solid GeCl4, molecular crystal, space group P21/c, 4 formula units per primitive cell by r²SCAN-D4//rev-vdW-DF2 (remark: the same calculation in rev-vdW-DF2 missed its lab check on differences between like compounds) → electronic sublimation energy (no vibrational corrections) 45.1 kJ/mol, enthalpy of sublimation at 298 K 40.2 kJ/mol, D4 London dispersion contribution to the sublimation energy (no vibrations) 30.2 kJ/mol
gaseous dimethoxydimethylsilane (SiMe2(OMe)2), O atom (bonded to C and Si; one of 2 alike), free gas-phase molecule by r²SCAN ΔSCF on r²SCAN+rVV10 geometries → O 1s core-electron binding energy (CEBE) relative to vacuum after calibration to a single measured line 537.70 eV, O 1s CLS relative to O coordinated to 2 H in an isolated H2O molecule -2.20 eV, initial-state part of BE(O 1s) − BE(1s of O bonded to 2 H in H2O gas) -0.48 eV, screening contribution to the O 1s binding energy shift with respect to O bound to 2 H atoms in gaseous H2O -1.72 eV